First-principles data

BaCuO2 (Cmcm, #63) was studied in r²SCAN, where its mass density equals 5.87 g/cc, its decomposition energy ΔE_d (compound minus competing phases) equals -26 meV per atom and its cohesive energy of the solid equals 4.77 eV atom⁻¹. SrMg2N2 (P-3m1, #164) was studied in r²SCAN, where its mass density equals 3.81 g/cc, its decomposition energy ΔE_d (compound minus competing phases) equals -29 meV per atom and its cohesive energy of the solid equals 3.84 eV atom⁻¹.